Computed values

r2SCAN meta-GGA gives Al diffusion along the coincidence interface of Cu(111) with Al-terminated α-Al2O3(0001) (13:4 coincidence cell, rotation angle 13.9°, Al$_{2}$O$_{3}$ strained by -4.2% and -4.2%) (remark: this method missed its lab check; an idealized interface; the cell's two interfaces act on each other across the thin layer) an aluminum interstitial or interstitialcy migration barrier in the [$\bar{1}$01] direction of 1.63 eV and an aluminum interstitial or interstitialcy migration barrier in the [1$\bar{2}$1] direction of 1.63 eV. optB88-vdW//rev-vdW-DF2 predicts that cyclo[C(O)CCH2CHCHCCHCH] adsorbed on Rh(100) (remark: the same calculation in rev-vdW-DF2 missed its lab check) has an E$_{form}$ (ref. H$_{2}$O(g), CH$_{4}$(g), H$_{2}$(g)) of 7.74 eV. HSE06-D3(BJ)//r²SCAN+rVV10 predicts that the reaction Ga (adatom) + As (top layer) → Ga (top layer) + As (adatom) (an adatom's exchange into the top layer) on clean Si(001)-(2×1) surface with As as the topmost atomic layer (periodic surface cell, 2.36 nm²) (remark: not checked against measurements) has a reaction energy (ΔE$_{rxn}$) of 0.41 eV. PBEsol on r²SCAN geometries gives the S primary knock-on atom (PKA) in molybdenum disulfide (MoS$_{2}$) (2H, struck atom bonded to 3 Mo, 150-atom supercell, T = 0 K, r2SCAN+rVV10 lattice, kick direction near 3° off [0001], 47° from pointing at a bonded neighbour, straight-line path 0.2 Å from the S atom 3.1 Å in front, one run after a 32.6 eV kick) (remark: not checked against measurements) a stored energy E$_{stored}$ of the displacement damage after structural relaxation of 6.21 eV. ωB97M-V/SMD//B3LYP-D4 predicts that the second transition state of water attack on the SiCN model cluster SiF$_{3}$-NHCH$_{3}$ in aqueous solution (Si–N cleavage pathway) (3 further explicit waters, in pure water, associative path; at this point: H transfer) (remark: a structure keeps a stray imaginary mode) has a Si–N(leaving group) Wiberg bond index of 0.74, an IAO atomic charge at the Si centre of 1.96 e and a net atomic charge of the leaving N from IAO population analysis of -0.86 e. rev-vdW-DF2 gives B$_{2}$H$_{6}$ on an otherwise clean Pd(111) surface (coverage 0.95 per nm², reacted: split into B2H5 (on Pd) and H (on Pd), 2 B-H bonds opened) (remark: the same calculation in r2SCAN+rVV10 missed its lab check; other products may be lower) an energy change on reactive adsorption of the gas-phase molecule (negative if exothermic) of -1.93 eV. HSE06 hybrid DFT gives hydrogen interstitial (H_i) in a-In-Ga-Sn-O with In:Ga:Sn = 4:1:1 (mean over 7 sites with 3 In around the hydroxyl's O) (remark: a learned potential made the glass; not checked against measurements) a lowest single-step proton hopping barrier between O atoms, charge state +1 of 0.83 eV. r²SCAN+rVV10 gives the band of the O-H stretch of OH bonded to Si (one mode per cell) at the reacting site after the step O-H* + SiMe3(NMe2) → O-SiMe3* + HNMe2 on hydroxylated (101) face of α-cristobalite SiO$_{2}$ with 4.9 OH nm⁻² present as single silanols (supercell cross-section 1.6 nm²) (remark: not checked against measurements; the product may have lower forms) a per-cell infrared absorption intensity for light polarized normal to the surface of 14 km/mol. HISS predicts that Cl interstitial near the amorphous Al$_{2}$O$_{3}$/amorphous InGaZnO$_{4}$ interface (a-InGaZnO$_{4}$, distance to interface 1 = 0.9 Å, q = +1: bonds to 1 Ga + 1 Zn, q = -1: bonds to 1 Ga + 1 Zn) (remark: one site in one model; a metastable level in HSE06; includes a wider rearrangement of the stack; involves a charge at which the stack's own anions bond to each other; the defect moves or rebonds away from this site; the same calculation in HSE06 missed its lab check) has a (+1/0) charge transition level above the a-InGaZnO$_{4}$ VBM of 2.13 eV. TASK on r²SCAN geometries gives AlN (P63mc) with C on 6.25% of the Al sites (3.0×10²¹ cm⁻³) (periodic array of neutral dopants, at the undoped r2SCAN lattice, site symmetry m, no spin-orbit coupling) (remark: not checked against measurements) a dopant-induced shift of the lowest split conduction-band-edge level in the minority spin channel of -0.323 eV, a spectral weight of the lowest level of the split conduction band edge (minority spin) of 53 %, a shift of the second-lowest minority-spin CBM-derived level upon doping of -0.027 eV, a spectral weight of the 2nd-lowest sublevel of the split CB edge for minority spin of 20 %, a doping-induced shift of the third-lowest level into which the conduction band edge splits, minority spin of 0.838 eV and a share of spectral weight in the third-lowest sublevel of the split CBM, minority spin of 11 %. transition-state theory on rev-vdW-DF2//r²SCAN+rVV10 predicts that the ligand transfer F* + B(OCH3)3 → OCH3* + BF(OCH3)2, which hands OCH3 to a top Hf atom (originally bonded to 5 F and 3 O) on fluorinated monoclinic HfO$_{2}$($\bar{1}$11) surface at a F coverage of 18.3 nm⁻² (1.31 nm^2 surface supercell) (remark: r2SCAN+rVV10 missed its lab check on barriers; a higher saddle may lie on the way; the barrier may be largely the molecule's release from another site; the starting site has a lower form; the surface is metastable, as it has a lower form) has a log10 of the rate per vacant site in s⁻¹ for barrier crossing from the gas phase, 1 Torr and 150 °C of -3.8, a log10 of the rate per vacant site in s⁻¹ for barrier crossing from the gas phase, 1 Torr and 250 °C of -3.2, a log10 of the rate per vacant site in s⁻¹ for barrier crossing from the gas phase, 1 Torr and 350 °C of -2.7, a log10(k/s⁻¹) from the adsorbed state at 150 °C of 4.0, a log10(k/s⁻¹) from the adsorbed state at 250 °C of 5.9 and a log10(k/s⁻¹) from the adsorbed state at 350 °C of 7.1. r²SCAN with semicore states gives an In atom (bonded to 5 O at 2.03 to 2.26 Å) in amorphous indium zinc oxide with an atomic In:Zn ratio of 5:1 (pristine structure from quench run 6) (remark: such values missed their lab check, which had only other elements; a learned potential made the glass) a QCC C_Q for In-115 of 154 MHz. DFT (PBEsol) predicts that P diffusion along the coincidence interface of Cu(111) with β-Si3N4(0001) (matched at 9:1 surface cells, rotated by 0°, Si3N4 strained by -0.3% and -0.3%) (remark: the same calculation in r2SCAN missed its lab check; an idealized interface; may depend on the cell's width) has an activation energy in the easiest direction minus the bulk value of 0.06 eV and an E$_{a}$,gb(min) − E$_{a}$,bulk + ΔE$_{seg}$ of -0.42 eV. G0W0@ωB97X-D3(BJ)//ωB97X-D3(BJ) predicts that gaseous AlMe(nBu) (name: butyl(methyl)aluminium) (remark: not checked against measurements) has a binding energy of occupied level 1, counted from the highest, with levels of like energy grouped of 7.0 eV, a binding energy of occupied level 2, counted from the highest, with levels of like energy grouped of 9.4 eV, a binding energy of occupied level 3, counted from the highest, with levels of like energy grouped of 9.8 eV, a binding energy of occupied level 4, counted from the highest, with levels of like energy grouped of 11.6 eV, a binding energy of occupied level 5, counted from the highest, with levels of like energy grouped of 11.8 eV and a binding energy of occupied level 6, counted from the highest, with levels of like energy grouped of 12.0 eV. DFT (PBEsol) gives the band of the umbrella of CH3 bonded to Si (one mode per cell) at the reacting site after the step Ga(CH3)3(g) → Ga(CH3)2* + CH3* (at two bonded surface atoms (bare Si and bare Si)) on otherwise H-passivated (110) surface of Si (supercell cross-section 1.3 nm²) (remark: not checked against measurements; the product may have lower forms; rough, from few k-points) an I$_{IR}$ per cell (in-plane, x + y) of 3.0 km/mol. DD-PBE0 on HSE06 geometries gives a substitutional vanadium impurity at the Hf site in hafnon (hafnium silicate) (charge -2, spin 3/2, about C2v symmetry, nucleus: Si with 4 O at 1.61 to 1.63 Å, 2.73 Å from the atom with the most spin) (remark: the isotropic part lacks core polarization) a ²⁹Si a$_{iso}$ of -1.59 MHz and an axial spin-dipolar term b of the ²⁹Si A-tensor (A∥ = a$_{iso}$ + 2b) of -0.69 MHz. binary-encounter-Bethe (BEB) theory on G0W0 levels//ωB97X-D3(BJ) gives gaseous Ni(OH)(dmamp) (name: (1-dimethylamino-2-methyl-2-propoxo)(hydroxo)nickel) (remark: not checked against measurements) a total electron-impact ionization cross section at 10 eV of 0.154 Å², a total electron-impact ionization cross section at 12 eV of 0.947 Å², a total electron-impact ionization cross section at 15 eV of 3.09 Å², a total electron-impact ionization cross section at 20 eV of 8.23 Å², a total electron-impact ionization cross section at 30 eV of 16.2 Å² and a total electron-impact ionization cross section at 50 eV of 23.6 Å². HSE06 hybrid DFT gives the Hf$_{\mathrm{Ge}}$–Hf$_{\mathrm{Ge}}$ pair in α-quartz germanium dioxide (space group P3$_{1}$21) (charge +1, spin 1/2, about C1 symmetry, nucleus: Hf with 5 O at 1.92 to 2.28 Å, part of the defect, 2.13 Å from the atom with the most spin) (remark: a lower, rearranged state exists; the isotropic part lacks core polarization) a ¹⁷⁷Hf HFC principal value A$_{ii}$ (lowest in magnitude) of -29.2 MHz, a ¹⁷⁷Hf HFC principal value A$_{ii}$ (second largest in magnitude) of -29.9 MHz and a ¹⁷⁷Hf HFC principal value A$_{ii}$ (greatest in magnitude) of -31.2 MHz. RPBE on r²SCAN geometries gives interstitial Ge diffusion in hafnium nitride (HfN) (space group Fm$\bar{3}$m) (remark: not checked against measurements) a migration energy for three-dimensional diffusion of 3.10 eV and a dissolution energy of Ge at the rate-limiting saddle point (reference: bulk germanium) of 11.29 eV. r²SCAN+rVV10 predicts that the reaction SiH4(g) → SiH3* + H* (dissociative adsorption) at two atoms of one trimer (bare As and bare As) on clean GaAs(111)B-(2×2) surface (periodic surface cell, 1.66 nm²) has a ZPE shift of the forward reaction barrier, from the adsorbed state of -0.07 eV, a ΔZPE of the transition state relative to the separated reactants of -0.03 eV and a change in zero-point energy on adsorption, before reaction of 0.03 eV. HSE06 + one-dimensional multiphonon theory gives Pt$_{\mathrm{Ti}}$ in rutile titanium dioxide (total spin moment of 1 μB in the +1 charge state and 0 μB in the 0 charge state) (remark: depends on the cell's size; other routes probably dominate; such values missed their lab check badly, and real capture can be far faster) a σ$_{n}$(T = 300 K) for direct multiphonon capture of an electron at a defect of charge +1 of 1.4e-24 cm², a σ$_{n}$(T = 450 K) for direct multiphonon capture of an electron at a defect of charge +1 of 1.3e-23 cm² and an electron trapping coefficient at 300 K via direct multiphonon emission, trap charge state +1 prior to capture of 1.7e-17 cm³/s. DFT (PBEsol) predicts that substitutional vanadium paired with a vacancy in body-centered cubic niobium (lowest-energy state along the hop path) (remark: this method missed its lab check) has a V$_{rel}$ of -12.3 Å3. PW6B95-D3(BJ)//ωB97X-D3(BJ) gives the complex between the products ZrF$_{2}$I$_{2}$ and HF of the gas-phase ZrF$_{3}$I + HI protolysis (spin-zero state) (remark: not checked against measurements) a ΔH(298 K) relative to separated reactants of 3.9 kJ mol⁻¹. PBEsol on r²SCAN geometries gives neutral V$_{\mathrm{Os}}$ in Os-Al compound OsAl (space group Pm$\bar{3}$m) (remark: not checked against measurements) a formation energy relative to bulk Os of 1.39 eV.